compound & case & theory & remark & result \\
\hline
Cu native-oxide surrogate, Cu2O(100) with 5.6 bridging OH per square nanometer & reaction Ru(cymene)(chd) → Ru(cymene)* + chd (with one of the surface's OH pulled off it and onto the Ru in the product's settled form; Ru(cymene)(chd) = (1,3-cyclohexadiene)(p-cymene)ruthenium), 1.43 nm² cell & rev-vdW-DF2//r2SCAN+rVV10 & r2SCAN+rVV10 missed its lab check on barriers; a higher saddle may lie on the way; a lower path may exist; crowded by its periodic images; the saddle may be that of another motion & activation barrier (from the adsorbed state) 2.47 eV \\
wurtzite CoO(0001) with 5.7 bridging OH per nm² (a model of cobalt's native oxide) & reaction Ru(tmm)(CO)3 → C7H5O3Ru* + H* (by C-H scission, and then H2O leaves to the gas, taking the surface's OH with it; Ru(tmm)(CO)3 = tricarbonyl(trimethylenemethane)ruthenium), 1.40 nm² cell & rev-vdW-DF2//r2SCAN+rVV10 & r2SCAN+rVV10 missed its lab check on barriers; a lower path may exist; this method nearly closes the oxide's gap & activation barrier (from the adsorbed state) 0.77 eV; transition-state energy (relative to the separated reactants) 0.33 eV \\
hydroxylated (101) surface of α-cristobalite SiO2, 4.9 OH nm⁻², all single silanols & reaction O-H* + RuCpEt(CO)2 → O-Ru(C5H5)(CO)2* + C2H6 (first ligand exchange), 1.63 nm² cell & ωB97M-V//r2SCAN+rVV10 & r2SCAN+rVV10 missed its lab check on barriers & activation barrier (from the adsorbed state) 1.30 eV; transition-state energy (relative to the separated reactants) 0.56 eV; reverse barrier (from the adsorbed products) 1.62 eV; overall barrier (largest rise from any state to a later one, desorption included) 1.30 eV \\
Si(111) covered by 1 ML H (one per top Si atom) & etch step (*Si)3SiH + HF(g) + HF(g) → (*Si)3SiF + HF(g) + H2(g) (HF replacing H, with a second HF as the proton's relay), 1.15 nm² cell & RPBE//r2SCAN+rVV10 & r2SCAN+rVV10 missed its lab check on barriers & activation barrier (from the adsorbed state) 1.45 eV; transition-state energy (relative to the separated reactants) 1.33 eV; reverse barrier (from the adsorbed products) 2.27 eV \\
F/TiN(111) (1 ML, adsorbed at the next-layer N sites) & reaction Ru(tmm)(CO)3 → Ru(tmm)(CO)2* + CO (Ru(tmm)(CO)3 = tricarbonyl(trimethylenemethane)ruthenium), 0.93 nm² cell & RPBE//r2SCAN+rVV10 & r2SCAN+rVV10 missed its lab check on barriers; a higher saddle may lie on the way & activation barrier (from the adsorbed state) 2.01 eV; transition-state energy (relative to the separated reactants) 2.29 eV \\
a-Al2O3 with a surface OH coverage of 7.2 per nm² & reaction O-H* + WCl5 → O-WCl4* + HCl, 1.11 nm² cell & optB88-vdW//r2SCAN+rVV10 & r2SCAN+rVV10 missed its lab check on barriers; a lower path may exist; includes a surface proton's move; one patch of a glass that a learned potential made; the adsorbed molecule has a nearly broken bond; the slab has a lower form & activation barrier (from the adsorbed state) 0.73 eV \\
fluorinated (-111) facet of m-HfO2 carrying 18.3 F per square nanometre & ligand transfer F* + Ga(NMe2)3 → NMe2* + GaF(NMe2)2, which hands NMe2 to a top Hf atom (originally bonded to 5 F and 3 O), 1.31 nm² cell & RPBE//r2SCAN+rVV10 & r2SCAN+rVV10 missed its lab check on barriers; a higher saddle may lie on the way; a lower path may exist; the starting site has a lower form; the surface is metastable, as it has a lower form & activation barrier (from the adsorbed state) -0.22 eV; transition-state energy (relative to the separated reactants) 0.42 eV; reverse barrier (from the adsorbed products) 0.87 eV; overall barrier (largest rise from any state to a later one, desorption included) 1.02 eV \\
bare In0.5Ga0.5As(110) surface & etch step *AsH2 + *AsH → *As + AsH3(g) (AsH3 forming from AsH2 and a neighbouring AsH; once the site has reacted with 3 HF), 1.46 nm² cell & RPBE//r2SCAN+rVV10 & not checked against measurements; a higher saddle may lie on the way; the alloy is an ordered stand-in; the initial surface may have a lower form; the saddle covers only a later part of the step & activation barrier 0.71 eV \\
Ru(0001) with 8.9 O per nm² on its terrace & etch step *RuO3 + *O → RuO4(g) (the Ru is an adatom, and takes O from the terrace), 1.01 nm² cell & rev-vdW-DF2//r2SCAN+rVV10 & not checked against measurements; a higher saddle may lie on the way; a lower path may exist & activation barrier 1.10 eV; reverse barrier (from the adsorbed products) 0.03 eV; overall barrier (largest rise from any state to a later one, desorption included) 3.82 eV \\
α-AlF3(01-12) with one added AlF3 unit & ligand transfer F* + Al(CH3)3 → CH3* + AlF(CH3)2, which hands CH3 to the added Al atom (originally bonded to 5 F), 1.92 nm² cell & r2SCAN+rVV10 & this method missed its lab check on barriers; a higher saddle may lie on the way; much of the barrier may be the way back from a partly reacted state; the barrier may be largely the molecule's release from another site & activation barrier (from the adsorbed state) 1.54 eV; transition-state energy (relative to the separated reactants) -0.42 eV; reverse barrier (from the adsorbed products) 2.06 eV; overall barrier (largest rise from any state to a later one, desorption included) 2.17 eV \\
H-terminated GaN(000-1) & reaction GaH(g) + H* → GaH2* (insertion in a surface bond) at a surface N atom, H on three top atoms in four, 1.05 nm² cell & r2SCAN+rVV10 & not checked against measurements & activation barrier (from the adsorbed state) 1.25 eV; transition-state energy (relative to the separated reactants) -0.34 eV; reverse barrier 1.45 eV \\
otherwise clean Si0.5Ge0.5(001)-(2×1) strained to the Si lattice constant (−2.0%) & reaction H* + H* → H2(g) (recombinative desorption) at the two atoms of one dimer (Si-H and Si-H), 2.36 nm² cell & rev-vdW-DF2//r2SCAN+rVV10 & r2SCAN+rVV10 missed its lab check on barriers; one random arrangement of the alloy & activation barrier 2.29 eV; reverse barrier (from the adsorbed products) 0.67 eV \\